Computed values

A (103)-oriented surface of ThCr2Si2-type Co2NdSi2 (no spin) was studied in r²SCAN, where its vacuum work function equals 3.86 eV. Ag8SrBa3Si4S16 (#22) was studied in r²SCAN+rVV10, where its theoretical density equals 4.61 g/cm³, its decomposition energy (negative if stable) equals 0 meV per atom and its E_coh per atom equals 4.25 eV atom⁻¹.